First-principles data

formula  space group  system  method  remark  result
a-Si<sub>3</sub>N<sub>4</sub> with 4.3 NH<sub>2</sub> sites and 4.3 NH sites per nm² of surface  -  reacted InMe3 (split into C2H6In (on N) and CH3 (on Si)), surface concentration Γ = 0.86 nm⁻²  r2SCAN on r2SCAN+rVV10 geometries  one small patch, and a learned potential made the glass; the surface is metastable, as it has a lower form; other products may be lower  shift of the vacuum level by the adsorbate (relative to the adsorbate-free surface) -0.02 eV
GaN  -  F on the N site, defect charge of +2  PBEsol  -  on-site force constant of F (softest direction) 3.5 eV/Å²; on-site force constant of F (intermediate direction) 3.6 eV/Å²; on-site force constant of F (stiffest direction) 3.6 eV/Å²
amorphous multicomponent oxide with In, Ga and Zn cations in a mole ratio of 1:2:1  -  O atom (bonded to 2 In and 1 Zn; 2.78 Å from the defect) at an O vacancy holding two H (charge 0; as two H on metals; the missing O was bonded to 1 Ga and 3 Zn; nearest metals Zn at 1.7 Å, Zn at 1.9 Å, Zn at 1.9 Å, Ga at 2.4 Å and In at 3.5 Å)  r2SCAN  such values missed their lab check; a learned potential made the glass; includes a lasting rearrangement of the glass  quadrupole coupling C_Q of ¹⁷O 5.55 MHz; field-gradient asymmetry η 0.35
amorphous gallium zinc oxide with an atomic Ga:Zn ratio of 1:1  -  O atom (bonded to 2 Ga and 2 Zn at 1.83 to 2.38 Å), melt-quench model no. 2, without defects  r2SCAN  such values missed their lab check; a learned potential made the glass  quadrupole coupling C_Q of ¹⁷O 3.62 MHz; field-gradient asymmetry η 0.60
dissociative electron attachment to gas-phase HfCl(OH)<sub>3</sub> producing HfCl(OH)<sub>2</sub>⁻ and OH  -  -  ωB97M-V//ωB97X-D3(BJ)  not checked against measurements  thermochemical threshold energy at 0 K 4.97 eV
Rh(111) with 4.0 F per nm² on its terrace  -  etch step *RhF3 + *F → RhF4(g) (the Rh is an adatom, and takes F from the terrace), 0.99 nm² cell  RPBE//r2SCAN+rVV10  not checked against measurements; its electronic state is in doubt; r2SCAN+rVV10's magnetism here may be an artefact; the open-shell product is less sure  reaction energy (to the separated products) 2.11 eV; desorption energy of the gaseous product 2.11 eV; desorption energy of the gaseous product (from its lowest adsorbed form found) 2.22 eV
GaAs  -  Pb on the Ga site, +1 charge state, 1 × 10²⁰ defects per cm³, at 300 K within the relaxation time approximation, excluding scattering by free carriers  HSE06 (partly with r2SCAN force constants) + T-matrix and Boltzmann transport  the same calculation in r2SCAN missed its lab check on dopants that give free carriers; the defect's scattering is probably a little low; from a small supercell, whose images affect the defect strongly  phonon frequency (below which 50% of the heat is carried) 2.0 THz; phonon mean free path (below which 50% of the heat is carried) 100 nm
BI3 adsorbed on Mo(111)  -  -  r2SCAN+rVV10//rev-vdW-DF2  the same calculation in rev-vdW-DF2 missed its lab check on binding energies  harmonic free energy of adsorption at 10 Pa (200 °C) -1.72 eV; harmonic free energy of adsorption at 10 Pa (300 °C) -1.49 eV; harmonic free energy of adsorption at 10 Pa (400 °C) -1.26 eV
Al(N(CH<sub>3</sub>)<sub>2</sub>)2I on Al/Sc-terminated Al<sub>3</sub>Sc(111)  -  -  rev-vdW-DF2  some starts fell apart, so it may be short-lived  Al-I bond length within the adsorbate 2.57 Å
organosilicate glass (SiCOH) with CH3/Si = 1/3 (Si<sub>30</sub>C<sub>10</sub>O<sub>55</sub>H<sub>30</sub> model)  -  one Ne atom, at the diffusion-path bottleneck for a single cell, surrounding ring of 13 Si and 13 O, nearest atom of the undisturbed glass 1.55 Å from the centre, closest gas–glass pair Ne–H at 2.25 Å  PBE0-D3(BJ) on r2SCAN+rVV10 geometries  not checked against measurements; the glass is a bond-switching model  barrier to permeation (highest point of the easiest path through the glass, relative to the free gas) 0.24 eV; barrier to diffusion (highest point of the easiest path through the glass, relative to the lowest site) 0.30 eV
bare Ru(0001)  -  bis(ethylcyclopentadienyl)ruthenium adsorbed on a full inhibitor layer of butanoic acid (bound by nPrCOOH → C4H7O2* + ½ H2; 6.3 per nm²), less one molecule per cell,, 1.57 nm² cell  r2SCAN+rVV10  -  shortest distance from the molecule's H to an inhibitor's H 2.19 Å; height of the precursor's Ru above the undisturbed layer's top heavy atom 3.1 Å; net Bader charge of the adsorbed molecule 0.00 e
hydroxylated m-HfO<sub>2</sub>(001) (7.6 μ-OH per nm²)  -  band of the O-H stretch of OH bonded to two Hf (4 modes per cell) at the reacting site before the step O-H* + HfCl4 → O-HfCl3* + HCl, cell covering 1.1 square nanometres  r2SCAN+rVV10  -  mean length of the stretching bonds 0.961 Å; Cartesian force constant between the bond's two atoms (along the bond) 49.6 eV/Å²
reaction MoCp(NH)* → Mo(NH)* + (Cp)* on Mo/N-terminated β-Mo2N(001)  -  -  rev-vdW-DF2  this method puts whole depositions too far uphill; the program warned about an electronic state  reaction energy (each species adsorbed separately) 1.22 eV
Mo/Ti<sub>3</sub>SiN<sub>4</sub>/Mo sandwich with bcc (110) leads and ~10 Å of melt-quenched Ti<sub>3</sub>SiN<sub>4</sub>  -  minimum-energy sample out of 3 small ones, bottom layer first, close-packed directions ∥  r2SCAN  a learned potential made the glass  mean Bader charge of the interlayer's N atoms -1.75 e; mean Bader charge of the interlayer's Ti atoms 1.76 e; mean Bader charge of the interlayer's Si atoms 0.82 e
Si DB backed by three C atoms near the 4H-SiC(1-100)/SiO<sub>2</sub> interface  -  0.3 Å into the 4H-SiC from interface 2, total charge 0, reaction: Si• + H2 → Si-H + H  r2SCAN+rVV10  one path at one site in one model; the end was held apart, and is no minimum; the same calculation in HSE06 missed its lab check  energy of the final state relative to the neutral dangling bond alone and H2 in the gas 0.75 eV
α-Al2O3  R-3c  Mn on Al's site, in its lowest form at each charge  HSE06  the supercell may bias an open shell's anisotropy; not checked against measurements  change in formation energy at a hydrostatic volume change of -1.5% (charge -1, Fermi level at the valence band top) 199 meV; change in formation energy at a hydrostatic volume change of +1.5% (charge -1, Fermi level at the valence band top) -196 meV; change in formation energy at -2% biaxial strain in the (001) plane (charge -1, Fermi level at the valence band top) 414 meV; change in formation energy at +2% biaxial strain in the (001) plane (charge -1, Fermi level at the valence band top) -627 meV; change in formation energy at -1% strain under uniaxial stress along [100] in the most favourable orientation (charge -1, Fermi level at the valence band top) 70 meV; change in formation energy at +1% strain under uniaxial stress along [100] in the most favourable orientation (charge -1, Fermi level at the valence band top) -113 meV
amorphous In-Ga-Zn oxide (In:Ga:Zn = 1:1:4)  -  O atom (bonded to 1 Ga and 2 Zn; 2.69 Å from the defect) at an O vacancy holding two H (charge 0; as two H on metals; the missing O was bonded to 1 In and 3 Zn; nearest metals Zn at 1.9 Å, Zn at 2.1 Å, Zn at 2.3 Å, In at 2.6 Å and Zn at 3.1 Å)  r2SCAN  not checked against measurements; a learned potential made the glass; with the core hole its sign may differ  initial-state O 1s binding-energy shift (relative to its element's mean in the defect-free film) -0.26 eV; initial-state O 1s binding-energy shift (relative to the same atom without the defect) -0.06 eV
substitutional Br on the P site in freestanding single-layer black phosphorus  -  -  rev-vdW-DF2  such values missed their lab check  transition level above valence band (0/-1) 1.16 eV; transition level below conduction band (0/-1) -0.37 eV; transition level relative to the vacuum level (0/-1) -4.00 eV
AlN  -  complex of O on the N site and an Al vacancy defect, charge 0, spin 1, about Cs symmetry, nucleus: N with 3 Al at 1.87 to 1.88 Å, with the most spin, mean of 2 alike  PBEsol on HSE06 geometries  -  isotropic ¹⁴N hyperfine coupling a 10.1 MHz; axial ¹⁴N hyperfine coupling b (A∥ = a + 2b) 13.9 MHz; quadrupole coupling eQVzz/h of ¹⁴N 3.98 MHz; net spin on the atom (in its Voronoi cell) 0.625 electrons
Li<sub>2</sub>In  Cmcm  r2SCAN-optimized geometry with lattice parameters c < a < b  LAK  -  product ρλ of resistivity and mean free path (constant mean free path, along a) 15.7 ×10⁻¹⁶ Ω m²; product ρλ of resistivity and mean free path (constant mean free path, along b) 20.5 ×10⁻¹⁶ Ω m²; product ρλ of resistivity and mean free path (constant mean free path, along c) 12.0 ×10⁻¹⁶ Ω m²; product ρλ of resistivity and mean free path (constant mean free path, from the conductivity's mean over directions) 15.3 ×10⁻¹⁶ Ω m²
coincidence interface of NiAl(110) with Ru(0001)  -  8:15 surface cells in registry, relative rotation 30°, ruthenium strained by -0.2% and -2.2%  RPBE  not checked against measurements; an idealized interface  work of cleaving inside the NiAl, leaving its interfacial layer attached 2.92 J/m²
the aqueous oxidation of the Si-Si bond of SiH2(OH)-SiH3 (a cluster model of silicon) by peracetic acid  -  3 further explicit waters, etchant at 1 mol/L, multistep oxidation  ωB97M-V/C-PCM//B3LYP-D4  this method missed its lab check; the change with temperature is unreliable  log10 of the Eyring rate per bond in s⁻¹ (80 °C, 1 mol/L of etchant) -2.3
IrAl  Pm-3m  nitrogen atoms inserted at random interstitial positions, c = 6.1/100 per lattice site, initialized at the position found in a DFT site search  PBEsol  the interstitials may not be on their most stable site; many interstitials left their starting site; a cell changed shape, which a film might not allow; not fully relaxed  typical distance from N to the nearest N 3.10 Å; typical distance from N to the nearest Al 1.86 Å; typical distance from N to the nearest Ir 2.01 Å; typical distance from Al to the nearest Al 2.91 Å; typical distance from Al to the nearest Ir 2.50 Å; typical distance from Ir to the nearest Ir 2.91 Å
Mo3Si  Pm-3n  randomly placed Mo atoms on Si sites, 3.1 per 100 lattice sites, or 12% of the Si sites  PBEsol  -  typical distance from Si to the nearest Si 4.20 Å; typical distance from Si to the nearest Mo 2.70 Å; typical distance from Mo to the nearest Mo 2.43 Å
copper interstitial in amorphous In<sub>2</sub>O<sub>3</sub>  -  E<sub>F</sub> at midgap  DD-PBE0 on r2SCAN geometries  not checked against measurements; a learned potential made the glass  most stable charge state 2 e
decomposition of chemisorbed or physisorbed AlFI to surface-bound AlI and F on Al/Rh-terminated RhAl(110)  -  -  optB88-vdW//rev-vdW-DF2  this method puts whole depositions too far uphill; a pose with a barely broken bond is lower  reaction energy (each species adsorbed separately) 0.71 eV
gas-phase ion-pair formation e⁻ + iPrCpH → C7H9⁺ (SMILES C[CH]C1=CC=CC1) + CH3⁻ + e⁻  -  parent molecule: 1-isopropylcyclopentadiene  PBE0-D3(BJ)//ωB97X-D3(BJ)  not checked against measurements  thermochemical threshold energy at 0 K 9.35 eV
α-cristobalite SiO2(101) with 4.9 Si-H per nm²  -  O atom (in OH; bonded to H, and to Si of the surface) of reacted atomic O (turned into OH (with H from the slab, on Si)), surface concentration Γ = 0.61 nm⁻²  HSE06 ΔSCF on r2SCAN+rVV10 geometries  its lab check passed, but had no case like this; other products may be lower  core-level O 1s binding energy (from the vacuum level of the adsorbate-free surface, calibrated to one measured line) 538.51 eV; core-level O 1s binding-energy shift (relative to the substrate's own line) 0.88 eV
HfO<sub>2</sub> (polar orthorhombic Pca2₁) doped with Y on 12.5% of the cation sublattice and charge-balanced by vacancies on 3.12% of O sites  -  coherently strained (111) film, +2% biaxial, disorder represented by one Hf<sub>28</sub>Y<sub>4</sub>O<sub>62</sub> quasirandom cell, single ferroelectric domain, 1-axis long, 3-axis parallel to the fluorite-referenced polarization  LDA  not checked against measurements; the polar phase is strongly distorted; functionals disagree widely  piezoelectric constant e33 -0.49 C/m²
Br⁻ production by DEA to gas-phase FeBr(CO)<sub>4</sub> with Fe(CO)<sub>4</sub> as the neutral fragment  -  -  PBE0-D3(BJ)//ωB97X-D3(BJ)  not checked against measurements; a ground state's spin is unsure  thermochemical threshold energy at 0 K -0.61 eV
fluorinated silicate glass (SiOF) containing 7 at.% F (Si<sub>36</sub>F<sub>8</sub>O<sub>68</sub> cell)  -  reaction Si-F + HCl → Si-Cl + HF of one molecule with one Si-F bond, evaluated at one typical 1.58 Å bond, with the attacked Si centre forming one Si–F bond (1.58 Å) and three Si–O bonds (1.60, 1.60, 1.62 Å), and the displaced F linked to 1 Si  rev-vdW-DF2 on r2SCAN+rVV10 geometries  barely checked against measurements; the glass is a bond-switching model; probably about 0.2 eV too low, to judge by coupled cluster on molecules  transition-state energy (relative to the free gas and the empty glass) 1.53 eV; activation barrier (from the molecule's lowest state beside the bond) 1.94 eV
amorphous indium gallium oxide with an atomic In:Ga ratio of 2:1  -  In atom (neighbours O at 2.07, 2.10, 2.18, 2.24 and 2.26 Å; nearest metal Ga at 3.08 Å; 3.68 Å from the defect) at interstitial H (charge +1; as a hydroxyl; nearest metals Ga at 2.3 Å, Ga at 2.5 Å, In at 2.7 Å, In at 3.1 Å and In at 3.3 Å)  r2SCAN  such values missed their lab check, which had only other elements; a learned potential made the glass; includes a lasting rearrangement of the glass  quadrupole coupling C_Q of ¹¹⁵In 169 MHz; field-gradient asymmetry η 0.36